orthorhombic Ga4PAs2Sb (Amm2), neutral antimony vacancy, 32-atom supercell by r2SCAN → mean outward shift of the defect site's first shell of neighbours -0.291 Å, largest shift of a host atom 0.671 Å